Computed values

We ran SCAN on a sheet of BiSbI6 (remark: doubtful: it includes the strain energy of another functional's geometry) and found that its energy of mixing from BiI3 and SbI3 as such sheets is 0.292 meV/atom.